DFT results

At the HSE06@PBE level, rutile stannic oxide (No. 136) shows a calculated smallest direct gap of 2.854 eV. Measurements on it find a band gap of 3.6 eV (tetragonal).